Calculated properties

With MACE-MPA-0 (machine-learned potential), we obtain for LaAl2C2 (P-3m1) (remark: without LO-TO splitting) a highest phonon wavenumber at q = 0 (without LO–TO splitting) of 580 cm⁻¹.
Calculations on AlGaSb2 (I-42d, #122) with PET-OMAD-S+D3(BJ) (machine-learned potential) (remark: without LO-TO splitting) yield a highest phonon wavenumber at q = 0 (without LO–TO splitting) of 329 cm⁻¹.